MgPbCdCuTe₄ [P2/m] | r²SCAN | mean distance from the Cu site to its 6 nearest neighbours: 3.025 Å
Mg₂CuI₆ [C2/m] | r2SCAN+rVV10 | mean distance from the Cu site to its 6 nearest neighbours: 2.818 Å